YMgPt6 (P4/mmm) was studied in r²SCAN, where its worst-axis ρ$_{0λ}$ equals 11.3 ×10⁻¹⁶ Ω m².

Within r²SCAN, LiEu2Fe2N3 (C2/c) is found to have a worst-axis ρ$_{0λ}$ of 268 ×10⁻¹⁶ Ω m² and a spin polarization P of the electric current of 100 %.

La$_6$CoRhPt$_2$ (R3) was studied in r²SCAN, where its worst-axis ρ$_{0λ}$ equals 29.9 ×10⁻¹⁶ Ω m².

Within r²SCAN, Ni$_2$Ta$_9$Se$_6$ (P$\bar{6}$2m) is found to have a worst-axis ρ$_{0λ}$ of 208 ×10⁻¹⁶ Ω m².

Zr$_2$Co$_2$Zn (Immm) was studied in r²SCAN, where its worst-axis ρ$_{0λ}$ equals 27.9 ×10⁻¹⁶ Ω m².

Sc$_{14}$ZrAl (Amm2) was studied in r²SCAN, where its worst-axis ρ$_{0λ}$ equals 62.4 ×10⁻¹⁶ Ω m² and its spin polarization P of the electric current equals 18 %.

Within r²SCAN, Ba4YMg5 (P4/mmm) is found to have a worst-axis ρ$_{0λ}$ of 36.2 ×10⁻¹⁶ Ω m² and a spin polarization P of the electric current of -2 %.

La$_3$NiSn$_3$Ge$_2$ (P$\bar{6}$2m) was studied in r²SCAN, where its worst-axis ρ$_{0λ}$ equals 49.6 ×10⁻¹⁶ Ω m².

Within r²SCAN, Ca$_2$NiIr$_3$Sn$_4$ (P$\bar{4}$m2) is found to have a worst-axis ρ$_{0λ}$ of 34.5 ×10⁻¹⁶ Ω m² and a spin polarization P of the electric current of 15 %.

Within r²SCAN, Ca$_2$AgNiN$_2$ (Pmmm) is found to have a worst-axis ρ$_{0λ}$ of 521 ×10⁻¹⁶ Ω m².

HfZrAu$_6$ (Pmm2) was studied in r²SCAN, where its worst-axis ρ$_{0λ}$ equals 20.8 ×10⁻¹⁶ Ω m².

Within r²SCAN, Sc$_3$Au$_4$Al$_2$ (C2/m) is found to have a worst-axis ρ$_{0λ}$ of 25.3 ×10⁻¹⁶ Ω m².